Computed values

[r2SCAN, against HSE06's band edges] ordered CuSiAsSe0.25S0.75 (space group Cm, monoclinic), H in an interstitial position (H_i): donor level below the CBM = 0.82 eV, defect acceptor level above the valence band edge = 0.39 eV, formation energy of H_i⁺ at the VBM = 1.40 eV
[GGA-PBEsol] RuO4 (space group I-43m): B_0 = 3 GPa